{"formula": "Ge4SeTe3", "sg": "Pm", "case": "-1.6% uniaxial strain along [100]", "xc": "DFT-r2SCAN", "hole conductivity effective mass (directional harmonic mean) [m_e]": 0.117}
{"formula": "Xe (xenon)", "sg": "Fm-3m, no. 225", "case": "at 4 GPa", "xc": "PBEsol+D3", "hole conductivity effective mass (directional harmonic mean) [m_e]": 0.727}
{"formula": "AuTaBr6", "sg": "R-3, no. 148", "case": "at 2 GPa", "xc": "GLLB-SC", "remark": "doubtful", "hole conductivity effective mass (directional harmonic mean) [m_e]": 0.718}
{"formula": "Mg6TiO8", "sg": "Fm-3m, no. 225", "case": "+2% uniaxial strain along [001], other dimensions held", "xc": "DFT-PBEsol", "hole conductivity effective mass (directional harmonic mean) [m_e]": 1.932, "E_strained − E_unstrained [meV per atom]": 2.884, "uniaxial tensile stress (negative in compression) [GPa]": 4.452}
{"formula": "Ag2GeS3", "sg": "Cmc21, no. 36", "case": "+1.6% biaxial strain in the (100) plane", "xc": "DFT-r2SCAN", "hole conductivity effective mass (directional harmonic mean) [m_e]": 1.369, "E_strained − E_unstrained [meV per atom]": 2.562, "mean in-plane stress (negative in compression) [GPa]": 1.205}
{"formula": "LaAlF6", "sg": "Fm-3m, no. 225", "case": "+2% uniaxial strain along [110], other dimensions held", "xc": "EV93", "remark": "doubtful", "hole conductivity effective mass (directional harmonic mean) [m_e]": 5.794}
{"formula": "Cu5PO4Te", "sg": "P4/nmm, no. 129", "xc": "AM05", "hole conductivity effective mass (directional harmonic mean) [m_e]": 0.637}
{"formula": "MgCoAl4O8", "sg": "F-43m", "xc": "revTPSS", "hole conductivity effective mass (directional harmonic mean) [m_e]": 4.014, "max. atomic spin moment ms [μB]": 2.558}
{"formula": "BaSrScFeO6", "sg": "F-43m", "xc": "r²SCAN+rVV10", "remark": "not the ground state; doubtful", "hole conductivity effective mass (directional harmonic mean) [m_e]": 1.235}
{"formula": "SbAlF6", "sg": "R-3, no. 148", "xc": "DFT-r2SCAN", "remark": "doubtful", "hole conductivity effective mass (directional harmonic mean) [m_e]": 3.764}
{"formula": "BaSrSnS4", "sg": "I4mm, no. 107", "xc": "DFT-r2SCAN", "hole conductivity effective mass (directional harmonic mean) [m_e]": 0.929}
{"formula": "Sr2CdZnO2S2", "sg": "P3m1", "xc": "BLYP", "hole conductivity effective mass (directional harmonic mean) [m_e]": 0.599}
{"formula": "cubic calcium fluoride", "case": "+1% uniaxial strain along [111]", "xc": "WC", "hole conductivity effective mass (directional harmonic mean) [m_e]": 1.963}
{"formula": "cubic RbCdF3", "sg": "Pm-3m", "xc": "DFT-PBEsol", "remark": "doubtful", "hole conductivity effective mass (directional harmonic mean) [m_e]": 1.016}
{"formula": "HfZrO4", "sg": "P4/nmm", "xc": "DFT-PBEsol", "remark": "doubtful", "hole conductivity effective mass (directional harmonic mean) [m_e]": 0.707}
{"formula": "ordered NaBa0.5Sr0.5BO3", "sg": "Cm, no. 8", "xc": "DFT-r2SCAN", "remark": "doubtful", "hole conductivity effective mass (directional harmonic mean) [m_e]": 2.244}